## ordered CuGaS₀.₅Te₁.₅ [C2], under +5.4% shear between [100] and [010]
GGA-PBEsol results
remark: without LO-TO splitting
top zone-centre optical mode: 314 cm⁻¹